BaCaLa₂Rh in P4/mmm, tetragonal
functional: r²SCAN
mean Bader basin volume (Ba): 42.3 Å³
mean Bader basin volume (Ca): 20.0 Å³
mean Bader basin volume (La): 43.0 Å³
mean Bader basin volume (Rh): 44.7 Å³

C₁₈H₂₄N₆NiS₄ in C2, monoclinic
functional: r2SCAN+rVV10
mean Bader basin volume (N): 12.4 Å³
mean Bader basin volume (H): 6.3 Å³
mean Bader basin volume (Ni): 14.2 Å³
mean Bader basin volume (C): 9.8 Å³
mean Bader basin volume (S): 25.9 Å³

Ta₈N in P4₂/mnm, tetragonal
functional: r²SCAN
mean Bader charge (Ta): 0.23 e
mean Bader charge (N): -1.86 e

Cs2PtBr4 in P4/mmm
functional: r2SCAN+rVV10
electron mass (in the ab plane): 0.59 m_e
electron mass (along c): 13 m_e

Cu₃InTiSe₄ in P2₁/m, monoclinic
functional: r²SCAN
distance to the next valence band: 0.01 eV

La₅ZnSe₄ in I4/m, tetragonal
functional: r2SCAN+rVV10
reflectance (450 nm): 17 %
reflectance (550 nm): 32 %
reflectance (633 nm): 43 %
reflectance (650 nm): 45 %

Y₃Ru₂Zn₉ in Immm, orthorhombic
functional: r²SCAN
field gradient Vzz (Ru): -2.04 ×10²¹ V/m²
field gradient's asymmetry (Ru): 0.12
quadrupole coupling size (Ru): 22.7 MHz
highest NQR line (Ru): 6.78 MHz

FrRbVSe₃ in C2/m, monoclinic
functional: r2SCAN+rVV10 shifted to the HSE06 gap
refractive index at long wavelengths: 2.12
electronic permittivity: 4.48
refractive index at 589 nm: 2.27
birefringence at long wavelengths: 0.270
birefringence at 589 nm: 0.396
onset of direct absorption at 1 per μm: 2.42 eV

Fe2Ge in P-62m
functional: r2SCAN + SOC
magnetic anisotropy constant: -0.71 MJ/m³
magnetic anisotropy energy: -0.083 meV per magnetic atom
spin magnetisation: 1.38 T

Hf2TiNi3PdAs4 in Pm
functional: r²SCAN
elastic constant (C46): -0.7 GPa

Ag2CuZnCl6 in P1
functional: r²SCAN
net moment: 0.1 μB/atom

ordered RhTeI₀.₅Br₀.₅ in Cm, monoclinic
functional: r2SCAN+rVV10
hole mass (at 4° from the normal to the bc plane): 0.60 m_e
hole mass (along b): 1.1 m_e
hole mass (at 4° from c): 2.4 m_e

TlAgHgF₆ in P4₂nm, tetragonal
functional: r²SCAN
electrons per atom (filled shells, Tl 6s): 0.7
band centre from the Fermi level (filled shells, Tl 6s): -6.90 eV
electrons per atom (filled shells, Tl 6p): 0.5
band centre from the Fermi level (filled shells, Tl 6p): -4.75 eV
electrons per atom (filled shells, Ag 4d): 9.8
band centre from the Fermi level (filled shells, Ag 4d): -0.82 eV

Nb₂RuAu in P4/mmm, tetragonal
functional: r²SCAN
volume: 17 Å³/atom

SrRhPdBi2 in P21/m
functional: r2SCAN+rVV10
absorption of a small sphere in water (400 to 700 nm): 26 μm²/μm³
absorption of a small sphere in water (700 to 1350 nm): 6.3 μm²/μm³

Sr4Sb2S in Cmce
functional: r2SCAN+rVV10
mean electron mass: 0.41 m_e